When a thin (10-10)-oriented layer of Fe2Ni (t_film ≈ 10 Å, surface ∥ parent {211}_cubic) is calculated with DFT-LDA, the calculated energy band gap is 0.00 eV.
When a vanadium-on-Ta substitution in TaNb2WRu2 [P4mm] (1/4 substitution) is calculated with SCAN (remark: doubtful: it includes the strain energy of another functional's geometry), the energy of substitution is 0.27 eV.
We ran SCAN on a (010)-oriented γ-AlH3 surface (t_film = 7.3 Å) (remark: doubtful: the cells may differ in a second way, such as a distortion that only some of them made, so their differences needn't come from the stated change) and found that its ionisation energy is 7.42 eV.
We ran PBE+D3(BJ) on a 2D slab of ZnSiS3 [R3m] (1L) and found that its mean density of states in a window of roughly ±0.2 eV centred on E_F is 0.244 states/eV per atom.
We ran GGA-PBEsol on the point defect Te(As) in chalcopyrite MgSiAs2 [I-42d] (1/16 substitution) and found that its energy of substitution is 0.97 eV.
When a (110)-oriented LiCuH2 surface [I-42d] (t_film = 7.5 Å) is calculated with GGA-PBE, the EA is 2.60 eV.
When a sheet of BiSbSeS2 is calculated with r²SCAN (remark: doubtful), the ionisation energy is 6.16 eV.
When a (10-10)-oriented 3R-CuInO2 surface (t_film = 3.8 Å) is calculated with GGA-PBEsol, the average nearest-neighbor distance ⟨d_NN⟩ is 1.911 Å, the slab thickness between the outermost nuclei is 3.547 Å and the shortest nearest-neighbor distance is 1.800 Å.
When a (10-10)-oriented NiFe surface [R-3m] (t_film = 4.3 Å) is calculated with GGA-PBEsol, the mean density of states in a window of roughly ±0.2 eV centred on E_F is 1.113 states/eV per atom, the spin polarization near the Fermi level is -68.36 % and the largest local spin magnetic moment μ_spin is 2.790 Bohr magnetons.
We ran PBE+D3(BJ) on a neutral Se vacancy in PtSSe [P21/m] (24-atom cell, from the pure elements) and found that its defect formation enthalpy ΔH_f is 2.17 eV.
When a thin (11-20)-oriented layer of AlSb (approximately 11 Å thick) is calculated with LAK, the ionisation energy is 5.16 eV.
We ran GGA-PBEsol on IrPdGe [P4/nmm] and found that its unit cell dimension a is 3.833 Å and its lattice parameter c is 6.274 Å.
When the (11-20) surface of GaAlP2 [P3m1] (9.6 Å film) is calculated with PET-MAD-S 1.6 (machine-learned potential), the E_surf is 0.86 J m-2.
We ran GGA-PBEsol on EuAg4Au [Cmmm] and found that its formation energy per atom is -0.24 eV/atom.
When a (100)-oriented θ-Al2O3 surface [C2/m] (t_film = 5.8 Å) is calculated with PBE+D4, the EA is 2.75 eV. When Al2O3 (phase not stated) is measured, the electron affinity is 1.35 eV.
We ran MACE-MPA-0+D3(BJ) (machine-learned potential) on the point defect H(i)^{×} in ordered MoS0.25Se1.75 [Pm] (24-site supercell, all Δμ = 0 relative to the elemental phases) and found that its defect formation enthalpy ΔH_f is 0.64 eV.